Simulation summary

Q: What does DD-PBE0 on HSE06 geometries give for Sn substituting for Zn paired with the Zn vacancy in wurtzite ZnO (space group P63mc) (charge +1, spin 1/2, about C1 symmetry, nucleus: Zn with 4 O at 1.93 to 2.00 Å, 2.0 Å from the atom with the most spin) (remark: the isotropic part lacks core polarization)?
A: The a_iso(⁶⁷Zn) is -19.1 MHz and the ⁶⁷Zn anisotropic hyperfine constant b (A∥ = a + 2b) is -1.84 MHz.